DFT results

4H-SiC (space group P63mc), Al on Si's site next to interstitial C, 4H polytype, charge +1, on the Si site with 4 C at 1.89 to 1.90 Å and the C site with 4 Si at 1.89 Å | r²SCAN (remark: such values missed their lab check) | average change in carbon 1s binding energy from its perfect-crystal value for 2 atoms 3.3 Å from the defect center (initial-state approximation) 0.64 eV | initial-state C 1s core-level binding energy shift relative to the pristine crystal for an atom 4.0 Å from the defect center 0.61 eV